Calculations on ZrRhCuAl [F-43m, no. 216] with DFT (r2SCAN) yield a position of the reflectivity dip of 650 nm and a reflectance at the dip of 35 %.